Q: What does PBEsol give for the point defect Se(S) in FeKS2 in C2/c (1/16 substitution)?
A: The highest spin magnetic moment among all atomic sites is 2.689 μ_B.